## As-for-Si substitution at the graded interface of SiO2 with (001)-oriented Si, incorporated dose: 1.69x10^14 at/cm2
HSE06 results
remark: a nearly equal site gives another shift; an idealized interface; this method failed its lab check
segregation energy relative to bulk silicon: 0.00 eV

## film of trigonal Cs2PtC2(11-20) on tetragonal MgF2(101)
r2SCAN+rVV10 with HSE06 band edges results
VBO (film relative to the substrate): 6.48 eV
CBO (film relative to the substrate): -1.64 eV

## hexagonal CdSe(11-20)/tetragonal AgTcO4(112) junction
r2SCAN+rVV10 results
work of separation W_sep: 0.64 J m⁻²
minimum interfacial distance: 2.44 angstrom
dipole potential step across the interface: -0.42 eV

## HfO2–crystalline HfAlC2 interface, with 7 O/nm² at the interface
r2SCAN results
remark: a learned potential made the glass
work function Φ of the detached electrode: 5.650 eV